Computed values

ZrNbPt4 [#12] by r2SCAN meta-GGA => mean interband ε2 from 800 to 2500 nm 16
Co2ZnGa2 [P4/mbm] by r2SCAN meta-GGA => mean interband ε2 from 800 to 2500 nm 23
HfZrPt [#62] by r2SCAN meta-GGA => mean interband ε2 from 800 to 2500 nm 34
NiRu2IrAl4 [#166] by r2SCAN meta-GGA => mean interband ε2 from 800 to 2500 nm 19